1. cleavage of the Si–Si bond in the Si cluster model Si(SiH3)F2-SiH3 by aqueous OH⁻, 6 further explicit waters, etchant at 1 mol/L, associative path: ωB97M-V/C-PCM//B3LYP-D4 (remark: this method missed its lab check; in ωB97M-V/SMD it lies below a neighboring minimum, so is no barrier from that side) Gibbs free energy of the first transition state (Si-O bond formation and H transfer) relative to the separated reactants at 25 °C 18.0 kJ mol⁻¹
2. oxygen interstitial in melt-quenched amorphous InGaZnO4 (270 K/ps), at a site where it rests at charge 0 as a peroxide ion, with O bonded to Ga at 1.84 Å, Zn at 2.01 Å, and O bonded to In at 2.13 Å: HSE06 (remark: a learned potential made the glass; not checked against measurements, and a related check on crystals missed; the RPA puts such levels lower in energy; one site in one model) (0/2-) defect level below the bottom of the conduction band 1.13 eV
3. bare monoclinic HfO2(-111), reaction BCl3 → BCl2* + Cl* (dissociative adsorption), 1.31 nm² cell: HSE06-D3(BJ)//r2SCAN+rVV10 computed electronic gap of the thin slab model with its surface states prior to the reaction step 5.62 eV, E_HOMO (slab, vs. vacuum, before reaction) -7.55 eV, E_LUMO of the slab vs. vacuum (before the step) -1.94 eV, computed transition-state bandgap of the thin slab with surface states included 5.65 eV, computed thin-slab Eg including surface states in the adsorbed-product state 5.33 eV
4. an SnS-type monolayer of Sn2SeTe (Sn and Se above, Sn and Te below), in a form that is relaxed from a start with the two planes slid opposite ways, and the metals close together between the chalcogens, on the polar form's lattice: r2SCAN+rVV10 (remark: not checked against measurements) relative energy E_rel with the polar configuration as reference 100.07 meV per 4-atom cell
5. low-cristobalite SiO2(101) (single-silanol coverage: 4.9 nm⁻²), loss peak (mostly the Si-O stretch of O bonded to Ge and Si) in the infrared difference spectrum (after less before, reacting groups only, field normal to the surface, 20 cm-1 line width) of the step Ge-O-H* + Hf(NMe2)4 → Ge-O-Hf(NMe2)3* + HNMe2 (earlier: GeCl4 binds at O-H and loses Cl as HCl, then H2O replaces the grafted group's Cl with OH, releasing HCl (three times)), 1.6 nm² cell: r2SCAN+rVV10 (remark: not checked against measurements; the product may have lower forms) loss of infrared intensity per cell, expressed as that of a single line of equal height 250 km/mol
6. Mo (Im-3m), free-standing 1.18 nm thick (111) film, 13 atomic layers, with 5.8 H atoms/nm² adsorbed in an ordered layer on the top face: r2SCAN adsorbate height h_H measured from the film's topmost atom 0.96 Å, d_min(H_ads–Mo) 1.88 Å
7. NH2 adsorbed on bare Ni(100), coverage 1.04 per nm², intact: r2SCAN+rVV10 minimum N-Ni distance between adsorbate N and surface Ni 1.91 Å, maximum adsorption-induced N–H bond length change -0.010 Å
8. bare Si(111) reconstructed 2×2 with adatoms and rest atoms, C atom (bonded to 2 H, O and C) of intact adsorbed EtOH, coverage 0.65 per nm²: HSE06 ΔSCF on r2SCAN+rVV10 geometries (remark: the real surface's full reconstruction is left out; less sure, as electrons probably drifted into a level that the hole pulls down) C 1s BE (vs. E_vac of the adsorbate-free surface, one-point calibration to experiment) 292.60 eV
9. bond scission in a free ZrCl3(NiPr2) molecule to form ZrCl3 and NiPr2: ωB97M-V//ωB97X-D3(BJ) (remark: not checked against measurements) dissociation energy at 0 K 3.94 eV
10. pristine Ta(110), surface Ta atom (bonded to 10 Ta, and to Si and Cl of the adsorbate; 0.1 Å above the adsorbate-free surface's top heavy atom; Ta-Ta 2.79 to 3.56 Å, Ta-adsorbate Si 2.50 Å, Ta-adsorbate Cl 2.54 Å) beside reacted SiHCl3 (split into ClSi (on Ta), H (on Ta) and 2 × Cl (on Ta)), coverage 0.81 per nm²: r2SCAN ΔSCF on r2SCAN+rVV10 geometries (remark: its lab check passed, but had no case like this; other products may be lower) Ta 4f7/2 core-level binding energy (CLBE, Fermi-level reference, aligned to one measured peak) 21.92 eV, Ta 4f7/2 CLS relative to the substrate component 0.35 eV, initial-state contribution to the substrate-referenced tantalum 4f7/2 binding-energy shift 0.34 eV, Ta 4f7/2 XPS shift due to final-state effects, measured from the substrate's own peak 0.01 eV
11. diamond (C), S(C)–H(i) pair, in its lowest form at each charge: r2SCAN (+/0) defect level above the top of the valence band 3.39 eV, pressure coefficient of the (+1/0) transition level relative to the valence band maximum 3 meV/GPa, pressure coefficient of the energy separation from the (+1/0) level up to the CBM 2 meV/GPa
12. gaseous SiPh, name: phenylsilicon: binary-encounter-Bethe (BEB) theory on G0W0 levels//ωB97X-D3(BJ) (remark: not checked against measurements) σ_ion (total, electron impact, 50 eV) 17.6 Å², σ_ion (total, electron impact, 70 eV) 18.0 Å², σ_ion (total, electron impact, 100 eV) 17.1 Å², σ_ion (total, electron impact, 200 eV) 13.1 Å², σ_ion (total, electron impact, 500 eV) 7.48 Å², σ_ion (total, electron impact, 1000 eV) 4.49 Å²
13. InGaZnO4:Sn (R3m, 25% substitution on the Zn site, [Sn] = 3.1×10²¹ cm⁻³), crystal with Ga and Zn in separate layers, periodic array of neutral dopants, at the undoped r2SCAN lattice, site symmetry m, no spin-orbit coupling: TASK on r2SCAN geometries (remark: not checked against measurements; the host is distorted throughout the cell; another form is close in energy, and other methods may prefer it) computed mean energy of the in-gap dopant band (VBM = 0) 2.59 eV, computed E_min − E_VBM for the impurity band in the gap 1.72 eV, computed highest energy of the in-gap dopant band relative to the VB edge 2.88 eV, fractional occupation of the impurity band in the band gap 100 %, weight of the in-gap impurity states on the Sn site 31 %, contribution of the atoms neighboring Sn to the in-gap impurity band 48 %
14. As2Se3 with an amorphous structure, reaction As-Se + H2 → As-H + H-Se of one molecule with one As-Se bond, at one 2.52 Å bond picked for a low product, with the attacked As bonded to 3 Se, and the leaving Se to 2 As at an angle of 87° to the bond: r2SCAN on r2SCAN+rVV10 geometries (remark: not checked against measurements; a learned potential made the glass) energy of the pre-reaction complex relative to the gas-phase molecule and the bare glass 0.13 eV
15. the reaction CH2OH* → CH2* + OH* on Al/Ru-terminated RuAl(110): optB88-vdW//rev-vdW-DF2 (remark: the same calculation in rev-vdW-DF2 missed its lab check) activation energy (Ea) relative to the adsorbed reactant state 0.17 eV
16. cubic InP (F-43m), C(P)–C(P) pair, in its lowest form at each charge: DD-r2SCAN (remark: the pair may not be bound) lowest principal value of the force dipole tensor at defect charge q = -2, Fermi level at the top of the valence band (positive when it dilates the crystal) -20.0 eV, intermediate principal value of the force dipole tensor (elastic dipole, positive for dilation of the crystal) in the -2 charge state, EF at the valence band top -18.4 eV, largest elastic dipole eigenvalue at charge -2, Fermi energy at the valence-band maximum (positive if the lattice expands) -18.4 eV